Calculated properties

With r2SCAN+rVV10, we obtain for TiN(001) on C-ended W2C(110) (ζ-Fe2N structure) a reversible work per unit area to separate the interface into two free surfaces of 2.40 J/m^2, a work of adhesion (capped at twice the metal surface energy) of 2.40 J/m^2, a contact angle θ of 70 degrees and a film–substrate separation of 2.09 Å.
With r2SCAN+rVV10, we obtain for P-4m2 InGaAs2(100) [zincblende (110)] on Pnma CaSnO3(001) a work per unit area to separate the interface into two free surfaces of 1.23 J/m^2, a minimum interfacial distance of 2.20 Å and a dipole potential step across the interface of 0.90 eV.